We ran DFT-r2SCAN on half-Heusler CuMgSb in F-43m (ε_biax = +3% in the (001) plane, all other strains zero) and found that its lowest zone-center optical phonon frequency (negative if imaginary) is 142.1 cm-1.
We ran PET-OMat-S (machine-learned potential) on Sn3Pd7 in C2/m and found that its lowest zone-center optical phonon frequency (negative if imaginary) is 56.22 cm-1.
When VNb7 in P4/mmm is calculated with PET-OMat-S (machine-learned potential), the lowest zone-center optical phonon frequency (negative if imaginary) is 94.45 cm-1.
When C15 CaPd2 in Fd-3m is calculated with DFT-r2SCAN, the lowest zone-center optical phonon frequency (negative if imaginary) is 66.33 cm-1.
When PtRu in P4/mmm (applied [001]–[100] shear of +1.12%) is calculated with DFT-PBEsol, the lowest zone-center optical phonon frequency (negative if imaginary) is 163.0 cm-1.
When MgMn4S3Se2 in R3m is calculated with MACE-MPA-0 (machine-learned potential) (remark: not the ground state), the lowest zone-center optical phonon frequency (negative if imaginary) is 27.31 cm-1.
When TiMg6O8 in Fm-3m (+2% uniaxial strain parallel to [001]) is calculated with DFT-r2SCAN, the lowest zone-center optical phonon frequency (negative if imaginary) is 182.5 cm-1.
When ULa6O12 in R-3 ((0001) biaxial strain, ε = +1%) is calculated with DFT-PBEsol, the lowest zone-center optical phonon frequency (negative if imaginary) is 87.26 cm-1, the mean electronic dielectric constant ε_∞ is 4.681, the long-wavelength refractive index n_∞ averaged over polarisation directions is 2.163 and the refractive index difference n_e − n_o is -0.054.
We ran PET-OMat-S (machine-learned potential) on AlAgY in P63/mmc and found that its lowest zone-center optical phonon frequency (negative if imaginary) is 42.27 cm-1.
We ran SevenNet-l3i5 (machine-learned potential) on Cu3CoTi4 in I4mm and found that its lowest zone-center optical phonon frequency (negative if imaginary) is 50.01 cm-1.
When Ni12LaB6 in R-3m is calculated with DFT-r2SCAN, the lowest zone-center optical phonon frequency (negative if imaginary) is 107.0 cm-1.
When Au7Nb in Fm-3m is calculated with DFT-HSE06, the lowest zone-center optical phonon frequency (negative if imaginary) is 45.02 cm-1.